When an In atom (with a share of the trapped electrons; neighbours O at 2.17, 2.20, 2.22 and 2.25 Å; nearest metal In at 2.84 Å; 2.03 Å from the defect) at an O vacancy (charge 0; the missing O was bonded to 2 In, 1 Ga and 1 Zn; nearest metals In at 2.0 Å, In at 2.1 Å, Ga at 2.4 Å, Zn at 2.4 Å and In at 3.2 Å) in a-InGaZnO₄ is calculated with r2SCAN (remark: such values missed their lab check, which had only other elements; a learned potential made the glass; the sign means little, as η is near 1), the ¹¹⁵In quadrupole coupling C_Q (eQV_zz/h) is 196 MHz and the ηQ is 0.98.